a model fitted to full electron-phonon transport (PBEsol, on bands fitted to HSE06's) run on C₈GeSi₇ (space group Pmm2, no. 25), carriers: both finished: optimal orientation-averaged n-type S²σ from a model fitted to full e-ph matrix elements = 110 μW/(cm K²)